Task: estimate the SevenNet-0 (machine-learned potential) result for LaBiFe2O6 in R32.
Answer: lowest optical phonon at the zone centre (negative if imaginary) -110.9 cm⁻¹

Task: estimate the LDA result for Al₃Sb₂As in P3m1.
Answer: bulk modulus 61 GPa

Task: estimate the PBEsol result for AuInCo₄Se₈ in F4̄3m.
Answer: density 7.357 g/cm³, mean distance to the nearest neighbour 2.391 Å, lattice constant a 10.21 Å and mean distance from the Co site to its 6 nearest neighbours 2.372 Å

Task: estimate the PBEsol+D3(BJ) result for SrPbP in P6̄m2 (pressurized to 2 GPa).
Answer: density of states within about 0.2 eV of the Fermi level 0.357 states/eV per atom and mean Fermi velocity 6.378 10⁵ m/s

Q: What does PBEsol give for ZnGeN₂ in R3m (+2% [0001] uniaxial strain)?
A: The lattice constant a is 3.171 Å, the lattice constant c is 16.07 Å, the density is 5.909 g/cm³, the mean distance to the nearest neighbour is 1.878 Å, the longest distance from N to its first shell of neighbours is 2.120 Å and the mean transverse strain is -0.382 %.

Q: What does PBEsol give for TiCo2Hg in Fm-3m (on the lattice of TiCo2Sn) (remark: doubtful)?
A: The density of states within about 0.2 eV of the Fermi level is 0.428 states/eV per atom.

In experiments on unstrained ScRu (B2, Pm-3m), the Young's modulus is 155 GPa.
Q: What does r2SCAN give for ScRu in Pm3̄m (with the lattice vectors of ScPt)?
A: The density of states within about 0.2 eV of the Fermi level is 0.933 states/eV per atom, the mean Fermi velocity is 5.131 10⁵ m/s, the shear modulus (Hill average) is 44.57 GPa, the Young's modulus (Hill average) is 117.4 GPa, the elastic constant C11 is 202.7 GPa and the elastic constant C12 is 59.24 GPa.

Q: What does PET-OMAD-S (machine-learned potential) give for Au₃Cl₂Br in I4/mmm?
A: The formation energy is 0.21 eV per atom.